Crystal  System  Theory  Remark  E_a (forward) [eV]  Total-energy change from initial to final state [eV]
O3≡Si• dangling bond near the SiO₂/Si(110) interface  4.3 Å into the amorphous SiO2 from interface 2, total charge 0, reaction: Si-H + HCl → Si-Cl + H2  r2SCAN  one path at one site in one model; the reactants have a lower arrangement; not checked against measurements  1.00  -1.51
C dangling bond on a top-layer C_Si antisite back-bonded to three C atoms near the polar-face SiO₂/4H-SiC interface (model 4)  0.9 Å into the 4H-SiC from interface 1, the Si face, (0001), of 4H-SiC against SiO2, total charge 0, reaction: C-Cl + H2O → C-OH + HCl  r2SCAN  one path at one site in one model; an end point may not be fully relaxed; the path dips below its start; not checked against measurements  2.23  0.14